{"compound": "CHCuN7", "space_group": "#19", "method": "r²SCAN+rVV10", "electrons per atom (filled shells, H 1s)": 0.7, "band centre from the valence band top (filled shells, H 1s) [eV]": -7.71}